{"formula": "Al3PAs2", "sg": "I-4m2", "case": "neutral Al-site vacancy (V_Al) (next to 4 As), 30-atom simulation cell, with respect to the elemental phases", "xc": "PBEsol", "remark": "doubtful", "defect formation enthalpy ΔHf [eV]": 4.17}
{"formula": "Sc3PdGa2", "sg": "P4/mmm", "xc": "r2SCAN", "formation energy from the elements [eV per atom]": -0.76}